DFT results

- CrMnCo2 (space group P4/mmm): r²SCAN bulk modulus 141 GPa
- SrNiN (space group P42/mmc): r²SCAN bulk modulus 102 GPa